First-principles data

Task: estimate the GGA-PBEsol result for SnHg5Se4Te2 [Pmm2].
Answer: energy of formation 0.00 eV per atom